calcium zinc fluoride (CaZn₂F₆) in P-31m / the Bethe-Salpeter equation (on r2SCAN's bands) / binding energy of the lowest singlet exciton by the Bethe-Salpeter equation: 2.000 eV / height of the lowest singlet exciton above the lowest triplet: 349.9 meV / best-polarised oscillator strength of the first bright exciton: 0.2 per nm³ / total oscillator strength of the first bright exciton: 0.13 per nm³ / separation of the lowest singlet from the first that isn't dark: 264 meV / height of the first bright exciton above the lowest singlet: 264 meV
Ca-Tl compound CaTl₃ in Pm-3m / r2SCAN+rVV10 / shear modulus: 17 GPa / Young's modulus: 46 GPa
magnesium cadmium sulfide (Mg₅CdS₆) in C2/m / HSE06 / volume: 18.0 Å³ per atom
zirconium tin oxide (ZrSn₂O₆) in P-31m / r²SCAN / density: 6.41 g/cm³ / energy above competing phases: 99 meV/atom / cohesive energy: 5.61 eV/atom